{"compound": "Ca4Sn3O10", "space_group": "Cmce", "method": "r2SCANh", "net magnetic moment [μB per atom]": 0.00}
{"compound": "(111)-oriented AlPt4Fe3 surface", "space_group": "Pmmm, no. 47", "method": "r2SCAN meta-GGA", "work function [eV]": 4.67}
{"compound": "CaV2O6", "space_group": "Pbcn", "method": "HSE06 hybrid DFT", "computed least direct gap [eV]": 3.99, "density [g/cm³]": 3.87, "energy above competing phases [meV/atom]": 62}
{"compound": "Sn2Lu2O7", "space_group": "Fd-3m, no. 227", "method": "DD-r2SCANH with spin-orbit coupling", "computed band gap [eV]": 5.51}
{"compound": "Li5Ni2Fe5O12", "space_group": "C2", "method": "r2SCAN+U", "volume [Å³ per atom]": 9.0}
{"compound": "(112)-oriented Pt6NiTi surface", "space_group": "P4/mmm, no. 123", "method": "r2SCAN meta-GGA", "surface energy [J/m²]": 1.94}
{"compound": "(20-21)-oriented Zn3Pa surface", "space_group": "P63/mmc, no. 194", "method": "r2SCAN meta-GGA", "work function [eV]": 3.75}
{"compound": "(10-11)-oriented Ti2Zr surface", "space_group": "P6/mmm, no. 191", "method": "r2SCAN meta-GGA", "work function [eV]": 3.75}
{"compound": "Sr5BaO6", "space_group": "C2/m, no. 12", "method": "r2SCAN meta-GGA", "shear modulus [GPa]": 54, "Young's modulus [GPa]": 135}
{"compound": "AlZr2Sb3", "space_group": "P-4m2, no. 115", "method": "vdW-DF-cx", "volume [Å³ per atom]": 22.2}
{"compound": "Gd2CaO4", "space_group": "Fd-3m, no. 227", "method": "r2SCAN meta-GGA", "largest atomic moment [μB]": 6.86, "magnetisation [T]": 0.00, "lead of parallel spins over the best other order [meV per magnetic atom]": -4}
{"compound": "layered RhLiO2", "method": "r2SCAN meta-GGA", "volume [Å³ per atom]": 9.4}